Calculated properties

the dissociation of adsorbed SiH₂F into adsorbed SiHF and H on Ir(111) was studied in RPBE//rev-vdW-DF2 (remark: the saddle is mainly another motion than the bond's breaking), where its reaction barrier measured from the adsorbed reactant equals 0.01 eV.